Calculated properties

When rock-salt SZn (#225) is calculated with DFT-PBE (remark: doubtful), the DOS within ~0.2 eV of E$_{F}$ is 0.116 states/eV per atom.
We ran DFT (LDA) on PbCuO2 (P4/nmm) (-1.6% biaxial strain in the (001) plane) and found that its DOS within ~0.2 eV of E$_{F}$ is 0.262 states/eV per atom, its strain energy per atom is 6.491 meV atom⁻¹ and its average in-plane normal stress (+ tensile, − compressive) is -4.619 GPa.
When δ-WN (P-6m2) is calculated with DFT (LDA), the DOS within ~0.2 eV of E$_{F}$ is 0.480 states/eV per atom and the mean Fermi speed is 7.413 10⁵ m/s.
When In (Fm-3m) is calculated with DFT-PBE (remark: doubtful: the k-mesh, or the interpolation on it, may be too coarse), the DOS within ~0.2 eV of E$_{F}$ is 0.441 states/eV per atom and the mean Fermi speed is 14.40 10⁵ m/s.